Calculations on MoAg2Cu [I4/mmm] with r²SCAN yield a C13 of 141.8 GPa, a C33 of 198.2 GPa, a C44 of 77.53 GPa, a Poisson's ratio νH in the Hill approximation of 0.366, a longitudinal sound velocity vl (polycrystalline) of 4.671 km/s and an aggregate shear-wave velocity VS of 2.145 km/s.
Calculations on Cs2CdO2 [#139] with MACE-MPA-0 (machine-learned potential) yield a bulk modulus B0 of 17 GPa.
Calculations on SnZr3STe7 [#156] (-2.4% (0001) biaxial strain) with r²SCAN+rVV10 yield a lowest ω_opt(Γ) (< 0 if imaginary) of 13.67 cm-1.
Calculations on ScHgZnAl [#216] (in the ScAgZnAl lattice) with r²SCAN yield an average nearest-neighbour interatomic distance of 2.800 angstrom and an average distance from the Hg site to its 8 nearest neighbors of 2.800 angstrom.